When the (110) surface of wurtzite-derived orthorhombic ZnSnN2 (No. 33) is calculated with r2SCAN+rVV10, the surface energy is 1.78 J/m².

When the (111) surface of Mg2AgAl (No. 63) is calculated with r2SCAN, the surface energy is 0.91 J/m².

When the (111) surface of Cu7Al (No. 225) is calculated with PET-MAD, the adsorption energy of whole H2S by a learned potential, which relaxed the structures is -0.50 eV.

We ran r2SCAN on Zr3TiFe8 (R3m) and found that its density is 7.32 g/cm³, its energy above competing phases is 2 meV/atom, its cohesive energy is 5.13 eV/atom and its states at Fermi level is 0.61 per eV per atom.

We ran r2SCAN on AcTiGe3 (No. 194) and found that its formation energy is -0.73 eV per atom.

We ran r2SCAN, against HSE06's band edges on Cu_Al in zinc-blende AlP (No. 216) and found that its defect's donor level, below the conduction-band bottom is 2.03 eV, its peak of the defect's emission is 0.50 eV and its defect's classical barrier to capture is 0.39 eV.

We ran HSE06 on Ag2InGaO4 (No. 10) and found that its calculated least direct gap is 1.79 eV, its calculated band gap with spin-orbit coupling is 1.68 eV, its density is 7.20 g/cm³ and its energy above competing phases is 28 meV/atom.

We ran r2SCAN on Cu2Au2Zn7 (No. 12) and found that its net magnetic moment is 0.00 μB per atom.

We ran r2SCAN on CaB2C6 (Cccm) (no spin) and found that its density is 2.14 g/cm³, its cohesive energy is 6.90 eV/atom and its states at Fermi level is 0.003 per eV per atom.

When the (001) surface of LiBa4CaSi8B4O28 (No. 8) is calculated with r2SCAN, the surface energy is 0.93 J/m².

We ran PBEsol on the (010) surface of orthorhombic perovskite SrSnO3 (No. 62) and found that its surface energy is 1.21 J/m².

We ran r2SCAN on Hf3ZnN (No. 63) and found that its shear modulus is 104 GPa and its Young's modulus is 256 GPa.